First-principles data

When fluorite-type CoSi2 (Fm-3m) is calculated with r2SCAN meta-GGA, the magnetic moment is 0.00 μ_B/atom.
When KAuTe (R32) is calculated with r2SCAN meta-GGA, the magnetic moment is 0.00 μ_B/atom.
We ran HSE06 hybrid DFT on BCN (P3m1) and found that its magnetic moment is 0.00 μ_B/atom.
When LiMnSi2O6 (P21/c) is calculated with r2SCAN+U, the magnetic moment is 0.00 μ_B/atom.
We ran r2SCAN+rVV10 on Cu13Ti5Te11Se5 (P1) (remark: the magnetic order is undecided) and found that its magnetic moment is 0.03 μ_B/atom.
We ran r2SCANh on koechlinite (Bi2MoO6) and found that its magnetic moment is 0.00 μ_B/atom.
We ran r2SCAN+rVV10 on PbCu2Sc2O5 (P21/m) and found that its magnetic moment is 0.00 μ_B/atom.
When Ni4SnP3 (Pmn21) is calculated with r2SCAN meta-GGA, the magnetic moment is 0.00 μ_B/atom.
When LaPaAl2 (Amm2) is calculated with r2SCAN meta-GGA (remark: the magnetic order is undecided), the magnetic moment is 0.00 μ_B/atom.
When Cs2BaEuCl6 (Cmc21) is calculated with GGA-PBE, the magnetic moment is 0.70 μ_B/atom.
When CdInAlTe4 (P3m1) is calculated with HSE06 hybrid DFT, the magnetic moment is 0.00 μ_B/atom.
We ran HSE06+D3 on CsAuO (I4/mmm) and found that its magnetic moment is 0.00 μ_B/atom.